Calculated properties

Compound	System	Functional	Remark	Mean bond length of O bound to 2 cations (at the surface) [Å]	Mean Bader charge of O bound to 2 cations (at the surface) [e]	Mean bond length of O bound to 3 cations (at the surface) [Å]	Mean Bader charge of O bound to 3 cations (at the surface) [e]
M-phase (P21/c) Hf0.5Zr0.5O2 (-101) film with 6 layers of metal ions and vacuum on both sides	Hf planes alternating with Zr planes, no capping or adsorbates	r2SCAN+rVV10	not checked against measurements	2.00	-1.28	2.10	-1.30